Cr2SrP2 (I4/mmm, No. 139) | r2SCAN meta-GGA | vibrational Helmholtz free energy at 50 K: 39 meV per atom | vibrational Helmholtz free energy at 100 K: 36 meV per atom | vibrational Helmholtz free energy at 200 K: 21 meV per atom | vibrational Helmholtz free energy at 298 K: -5 meV per atom | vibrational Helmholtz free energy at 600 K: -124 meV per atom | vibrational Helmholtz free energy at 1000 K: -341 meV per atom
CaCrTeO6 (P-31c) | r2SCAN meta-GGA | rms displacement of O along c at 298 K: 0.088 angstrom | u_rms of O perpendicular to c at 298 K: 0.082 angstrom
SnHfSr2O6 (P21/c, No. 14) | HSE06 hybrid DFT | ε∞: 3.77 | index of refraction (n): 1.94 | birefringence magnitude: 0.008 | sub-bandgap reflectance: 0.103 | electronic contribution to the polarizability: 15.4 Å³ per formula unit
MgCu2SiTeSe3 (Cm, No. 8) | r2SCAN meta-GGA | max. EO coefficient rij: 4.68 pm/V | maximum electro-optic figure of merit n³r: 105 pm/V | highest n³r normalized by the relative permittivity in the field direction: 10.7 pm/V